Ru(0001) slab with H adatoms in threefold fcc sites at full monolayer coverage, I atom (bonded to 3 Ru of the surface) of reacted SiI4 (split into I3Si (on Ru) and I (on Ru)), adsorbed at an areal density of 0.99/nm² by RPBE ΔSCF on r²SCAN+rVV10 geometries (remark: not checked against measurements; other products may be lower) -> I 3d5/2 binding energy plus the adsorbate-free surface's work function minus the 3d5/2 binding energy of I bonded to Si in gaseous SiI4 -2.02 eV